First-principles data

* Ca2PtPd in Fm-3m, (1 1 0)-oriented surface, thickness t = 9.7 Å: r2SCAN+SOC vacuum work function 3.04 eV
* La3Pd2CuAl3 in P-62m, (10-10) surface, 12.5 Å film: BLYP vacuum work function 1.64 eV
* CaTaIr in P4/nmm, (1 0 0)-oriented surface, thickness t = 8.9 Å: DFT (PBEsol) vacuum work function 3.66 eV
* ZrNiCuAl in F-43m, (1 1 0)-oriented surface, thickness t = 6.5 Å: HSE12s vacuum work function 4.00 eV
* Fe3Sn, (10-10) slab, film thickness ~9 Å: MS-PBEl vacuum work function 4.42 eV
* SrIrBN in P4/nmm, (1 0 0)-oriented surface, thickness t = 9.4 Å: HSE06 hybrid DFT vacuum work function 3.73 eV
* ScZrRh2 in Fm-3m, (1 1 0)-oriented surface, thickness t = 11.4 Å: HSEsol vacuum work function 4.17 eV
* MnCoO4 in C2/m, two-dimensional structure, 3 layers thick: rVV10 (remark: doubtful) vacuum work function 7.79 eV
* MgIr2Sn2 in P-3m1, (10-10)-oriented surface, thickness t = 11.6 Å: TM vacuum work function 4.60 eV
* CaLaPdAu in F-43m, (110) surface, 7.6 Å film: HSE06 hybrid DFT vacuum work function 2.84 eV
* NbMo2SSe5 in Cm, two-dimensional structure, 2 layers thick: vdW-DF2 vacuum work function 5.72 eV
* Ta5Pd in Cmmm, (0 1 0)-oriented surface, thickness t = 6.7 Å: r2SCAN meta-GGA vacuum work function 4.66 eV
* Pd8SbTe2 in C2/m, (100) surface, 7.1 Å film: r2SCAN meta-GGA vacuum work function 4.56 eV
* Fe3Pt4Ni2 in C2/m, (1 0 0)-oriented surface, thickness t = 7.8 Å: r2SCAN meta-GGA vacuum work function 4.36 eV
* NbNi2Al in P6_3/mmc, (11-20)-oriented surface, thickness t = 10.0 Å: HSE06 hybrid DFT vacuum work function 4.63 eV
* TiRu3Al2 in Cmmm, (0 1 0)-oriented surface, thickness t = 12.7 Å: r2SCAN+rVV10 vacuum work function 4.81 eV
* NbPtGe in Pnma, (0 0 1)-oriented surface, thickness t = 7.5 Å: HSE06 hybrid DFT vacuum work function 4.49 eV
* VRh2 in Pnma, (0 1 0)-oriented surface, thickness t = 8.1 Å: HSE06 hybrid DFT vacuum work function 4.83 eV
* Y4RuIr2 in R-3m, (10-11) surface, 8.1 Å film: BLYP vacuum work function 1.78 eV
* SrMg2Pt in Cmcm, (001) surface, 8.1 Å film: v2-sregTM vacuum work function 3.26 eV
* Ti3IrO in Cmcm, (110) surface, 11.4 Å film: HSE12s (remark: doubtful: the cells may differ in a second way, such as a distortion that only some of them made, so their differences needn't come from the stated change) vacuum work function 3.50 eV
* B3N2As in I-4m2, (1 0 0)-oriented surface, thickness t = 4.2 Å: DFT (PBEsol) (remark: doubtful) vacuum work function 4.82 eV
* MoPd3 in R-3m, (11-20)-oriented surface, thickness t = 6.9 Å: vdW-DF-cx vacuum work function 4.43 eV
* Ti5In in Amm2, (0 1 0)-oriented surface, thickness t = 7.3 Å: DFT-LDA vacuum work function 3.45 eV